Calculated properties

PBEsol + Boltzmann transport predicts that CaCu5-type Cu5Sr (remark: the same calculation in r2SCAN missed its lab check) has an electron-phonon resistivity at 673 K along [100] of 29.7 μΩ·cm, a phonon-limited electrical resistivity along c at 673 K of 15.5 μΩ·cm and a direction-averaged phonon-limited resistivity at 673 K of 22.7 μΩ·cm.
RPBE + Boltzmann transport gives FeB-type TiSi (space group Pnma, no. 62) (remark: the same calculation in r2SCAN missed its lab check) an electron-phonon resistivity at 673 K along [100] of 59.0 μΩ·cm, an electron-phonon resistivity at 673 K along [010] of 58.8 μΩ·cm, a phonon-limited electrical resistivity along c at 673 K of 56.7 μΩ·cm and a direction-averaged phonon-limited resistivity at 673 K of 58.1 μΩ·cm.
r2SCAN + Boltzmann transport predicts that AlB2 (space group P6/mmm, no. 191) (remark: this method missed its lab check) has an electron-phonon resistivity at 673 K along [100] of 13.7 μΩ·cm, a phonon-limited electrical resistivity along c at 673 K of 11.1 μΩ·cm and a direction-averaged phonon-limited resistivity at 673 K of 12.7 μΩ·cm.
PBEsol + Boltzmann transport predicts that 211 MAX phase AlNb2C (remark: the same calculation in r2SCAN missed its lab check) has an electron-phonon resistivity at 673 K along [100] of 30.1 μΩ·cm, a phonon-limited electrical resistivity along c at 673 K of 135 μΩ·cm and a direction-averaged phonon-limited resistivity at 673 K of 40.7 μΩ·cm.